Simulation summary

[LDA] ScBiMn2O6 in R3, +3.6% uniaxial strain along [0001]: magnetic moment per atom = 0.80 μB per atom
[PBE+D3(BJ)] ordered GaTe0.25Se0.5S0.25 in R3m, (0001) plane strained biaxially by -1.2% (remark: doubtful): conduction-band effective mass = 0.12 m0
[GGA-PBEsol] ordered Sn0.5Ge0.25Si0.25O2 in Cmm2: calculated lowest direct band-gap energy E_dir = 1.426 eV
[HSE06@PBE] rhombohedral caesium germanium iodide, (11-20) plane strained biaxially by +1%: calculated lowest direct band-gap energy E_dir = 1.125 eV; vs experiment: unstrained CsGeI3 (R3m): band gap 1.6 eV
[PW91] fcc gold: N(E) within ~0.2 eV of EF = 0.276 states/eV per atom, average Fermi velocity = 13.64 10⁵ m/s
[optB88-vdW] ordered Sn0.125Si0.375Ge0.5 in I-42m (remark: doubtful: it includes the strain energy of another functional's geometry): ΔE vs. I212121 order = 0.926 meV/atom
[GGA-PBE] ordered PtNiSi0.5Ge1.5 in Pm, +3.6% strain applied along the [010] axis: longest Si–X distance (X = first-shell neighbor) = 2.978 Å, average lateral strain = -1.359 %
[GGA-PBE] Sn2OsLiO6 in Fm-3m: N(E) within ~0.2 eV of EF = 0.314 states/eV per atom
[GGA-PBE] PdCrO2 in C2/m: length of lattice vector a = 5.003 Å, unit-cell parameter b = 2.976 Å, c = 6.320 Å, calculated density = 6.950 g/cc, mean NN distance = 1.993 Å, angle β between the conventional lattice vectors a and c = 104.8 deg
[LDA] Ga4AlBN6 in P3m1: harmonic mean of the directional hole effective masses = 0.562 m0
[r²SCAN+rVV10] ReSTe in R3m: N(E) within ~0.2 eV of EF = 0.575 states/eV per atom, average Fermi velocity = 4.299 10⁵ m/s
[GGA-PBEsol] strontium hydride fluoride in F-43m, (001) plane strained biaxially by +0.75%: V/N = 16.2 Å^3/atom